perovskite BaZrO₃ with 2 Bi substituting for Ba and 1 Ba vacancy per 8 formula units, lowest arrangement found, stress-free, space group P4mm, pseudocubic axes a ≤ b ≤ c, single domain at 0 K and fixed strain; DFT (LDA) (remark: the same calculation in r2SCAN+rVV10 missed its lab check); mean static relative permittivity 29.0; static k-value in the a direction 30.3; static permittivity in the b direction 30.3; static dielectric tensor component ε_cc 26.5